Calculations on Al3BP3Sb (space group Pmm2) with DFT (PBEsol) yield a bulk modulus of 86 GPa.

Calculations on Ti6Si2C (space group P-62m) with DFT (PBEsol) yield a bulk modulus of 171 GPa.

Calculations on BaEu4Sc (space group P4/mmm) with r2SCAN meta-GGA yield a bulk modulus of 15 GPa.

Calculations on Ti3WPt2 (space group P4/mmm) with MACE-MPA-0 (machine-learned potential) yield a bulk modulus of 191 GPa.

Calculations on Mn5Pt (space group Cmmm) with PET-OMat-S (machine-learned potential) yield a bulk modulus of 91 GPa.

Calculations on CuNb2S6 (space group P-1) with DFT (PBEsol) yield a bulk modulus of 48 GPa.

With DFT (PBEsol), we obtain for V3Mo (space group P4/mmm) a bulk modulus of 218 GPa.

With MACE-MPA-0 (machine-learned potential), we obtain for Sc2In2AlN5 (space group R-3m) a bulk modulus of 198 GPa.

Calculations on ScIr2Al3 (space group P6/mmm) with DFT (PBEsol) yield a bulk modulus of 160 GPa.

Calculations on LuSc2InN (space group P4/mmm) with PET-MAD-S 1.6 (machine-learned potential) yield a bulk modulus of 95 GPa.

Calculations on CuNb2Sb3 (space group P-4m2) with r2SCAN meta-GGA yield a bulk modulus of 128 GPa.

With MACE-MPA-0 (machine-learned potential), we obtain for Rh2SnPb3 (space group Pn-3m) a bulk modulus of 65 GPa.

Calculations on SrAgO2 (space group P4/mmm) with DFT (PBEsol) yield a bulk modulus of 106 GPa.

With PET-OMat-S (machine-learned potential), we obtain for K2Tl3InBr6 (space group C2) a bulk modulus of 15 GPa.

With DFT (PBEsol), we obtain for MgSc2ZrN4 (space group I-42m) a bulk modulus of 138 GPa.

Calculations on TaNbRh2Pt2Zn2 (space group C222) with DFT (PBEsol) yield a bulk modulus of 241 GPa.